Calculated properties

Formula	System	Theory	Remark	Upper temperature limit of the ALD window (scanned from 50 to 400 °C) [°C]
thermal ALD of Ir on Ir(100) from Ir(CH2CHCHCH2)Cp, then O2	doses: 10 Pa for 2 s then 100 Pa for 10 s, with 5 s purges	a mean-field microkinetic model on rev-vdW-DF2 (worse than guessing on published processes)	this model missed its lab check; depends on steps whose barriers are unknown; the model has no sink for the precursor's carbon, so any that stays limits growth; no sign that the precursor is stable; the precursor may go on decomposing, so the real window may end far lower; the film may be impure; the window has gaps; near this end, the outcome rests on a by-product's vapour pressure, which is very unsure; near this end, etching may be this functional's error	375
Co on Co(0001) by thermal ALD, Co(EtCp)2 pulse then H2O pulse	doses: 10 Pa for 2 s then 100 Pa for 10 s, with 5 s purges	a mean-field microkinetic model on r2SCAN+rVV10//rev-vdW-DF2 (worse than guessing on published processes)	this model missed its lab check; the model has no sink for the precursor's carbon, so any that stays limits growth; no sign that the precursor is stable; saturation is unsure, as dense layers rebuild the surface	400
thermal ALD of Rh on Rh(100) using Rh(acac)(cod) and H2O	doses: 10 Pa for 2 s then 100 Pa for 10 s, with 5 s purges, acac: acetylacetonate, cod: 1,5-cyclooctadiene	a mean-field microkinetic model on optB88-vdW//rev-vdW-DF2 (worse than guessing on published processes)	this model missed its lab check; the model has no sink for the precursor's carbon, so any that stays limits growth; no sign that the precursor is stable; saturation is unsure, as dense layers rebuild the surface	400